Simulation summary

atomic O adsorbed on bare GaN(10-10), coverage 1.01 per nm²
functional: r2SCAN+rVV10
shortest adsorbate–surface O–Ga distance: 1.83 angstrom
shortest adsorbate–surface O–N distance: 1.52 angstrom

OH adsorbed on amorphous InGaZnO4 with 6.9 OH per nm², coverage 0.86 per nm², intact
functional: r2SCAN+rVV10
remark: one small patch, and a learned potential made the glass; the surface is metastable, as it has a lower form
shortest adsorbate–surface O–Ga distance: 1.91 angstrom
largest change in O–H bond distance upon adsorption: -0.010 angstrom

O₃ adsorbate on a clean In₀.₅Ga₀.₅As(110) substrate, adsorbed as the whole molecule, 0.69 per square nanometre
functional: r2SCAN+rVV10
remark: the alloy is an ordered stand-in; at best metastable, as a reacted form is lower in r2SCAN+rVV10
shortest adsorbate–surface O–Ga distance: 1.91 angstrom
shortest adsorbate–surface O–As distance: 1.85 angstrom
maximum change in O–O bond length upon adsorption: 0.186 angstrom

MeOH adsorbed on hydroxylated β-Ga2O3(010), with 5.8 terminal OH and 5.8 bridging OH per nm², coverage 0.73 per nm², intact
functional: r2SCAN+rVV10
shortest adsorbate–surface O–Ga distance: 2.13 angstrom
shortest H···acceptor distance in an O-H···O hydrogen bond from the adsorbate: 2.12 angstrom
largest change in O–H bond distance upon adsorption: 0.018 angstrom
largest change in C–O bond distance upon adsorption: 0.016 angstrom
largest change in C–H bond distance upon adsorption: -0.005 angstrom